Task: estimate the r²SCAN+U result for NaVO2 (C2/m).
Answer: mean onsite force constant of the sodium atoms 81 N/m, mean onsite force constant of the vanadium atoms 289 N/m and mean onsite force constant of the oxygen atoms 185 N/m